Calculated properties

HCN adsorbed on the Al/Ru-terminated RuAl(110) surface was studied in rev-vdW-DF2, where its smallest bond length between C of the adsorbate and Ru of the surface equals 2.13 Å, its smallest bond length between C of the adsorbate and Al of the surface equals 2.23 Å, its smallest bond length between N of the adsorbate and Al of the surface equals 1.89 Å, its smallest bond length between N of the adsorbate and Ru of the surface equals 2.13 Å, its internal C-H bond length of the adsorbate equals 1.10 Å and its internal C-N bond length of the adsorbate equals 1.34 Å.
Within rev-vdW-DF2, HCHO adsorbed on Ru(0001) precovered with 5.9 Cl per nm² (1.02 nm² cell) is found to have a smallest bond length between C of the adsorbate and Ru of the surface of 2.13 Å, a smallest bond length between O of the adsorbate and Ru of the surface of 2.10 Å, an internal C-H bond length of the adsorbate of 1.10 Å and an internal C-O bond length of the adsorbate of 1.41 Å.